A free-standing 2D crystal of BSe (space group R-3m) (1 layer) was studied in r2SCAN+D3(BJ), where its ionization potential equals 5.9 eV.
A free-standing 2D crystal of HfPtSe3Te (space group C2/m) (1 layer) was studied in r2SCAN+D3(BJ), where its cleavage energy equals 0.4 J/m^2.
Within PBEsol, a neutral Ba vacancy (VBa) (site 2 of 2) in Ba3Sc2NbO9 (space group P-3m1) (30-atom cell, from the pure elements) is found to have an E_f of 9.4 eV.
Within r2SCAN, CaMgIn (space group P4/nmm) is found to have a unit-cell edge length a of 4.498 Å, a lattice parameter c of 8.270 Å, a crystallographic density Dx of 3.558 g cm⁻³, a mean nearest-neighbour distance of 3.113 Å and a shortest interatomic distance of 3.025 Å.
Within r2SCAN, the (010) surface of HfWTi2O8 (space group Cmmm) (10.0 Å film) is found to have a vacuum work function of 4.1 eV.
A neutral N vacancy (next to 2 Ga and 2 In) in InGa3N4 (space group Pmm2) (32-atom cell) was studied in optB88-vdW (remark: doubtful), where its total spin magnetic moment of the cell equals 0.000 μB and its largest local spin magnetic moment μ_spin equals 0.000 μB.
The (0001) surface of Au2Ag3 (space group R-3m) (11.8 Å film) was studied in PBEsol, where its average DOS within approximately ±0.2 eV of the Fermi level equals 0.281 states/eV per atom.
Within PET-MAD-S 1.6 (machine-learned potential), a (100) slab of Pd2Au8Ag (space group C2/m) (14.0 Å film) is found to have a surface energy per unit area of 1.3 J/m^2.